DFT results

## F diffusion along the symmetrical [1-10] tilt boundary (Σ = 3, (111) boundary plane) in face-centred cubic Cu
r²SCAN results
remark: this method missed its lab check
solute segregation energy from the preferred site in bulk copper (negative for binding): 0.00 eV

## fluorine diffusion along the CSL heterointerface of Cu(111) and N-terminated TaN(0001) in the WC structure, matched at 4:3 surface cells, rotated by 30°, TaN strained by -0.6% and -0.6%
r²SCAN results
remark: this method missed its lab check; an idealized interface; some host atoms leave their sites in the lowest form
solute segregation energy from the preferred site in bulk copper (negative for binding): -0.66 eV